With DFT (r2SCAN), we obtain for PtPdSi in Pnma, no. 62 a 4d-projected electron count per Pd site in the occupied bands of 9.3, a DOS-weighted average of E − E_F over occupied Pd 4d states of -3.39 eV, a 5d-projected electron count per Pt site in the occupied bands of 9.0, a DOS-weighted average of E − E_F over occupied Pt 5d states of -4.52 eV, a 3p-projected electron count per Si site in the occupied bands of 2.8 and a DOS-weighted average of E − E_F over occupied Si 3p states of -5.08 eV.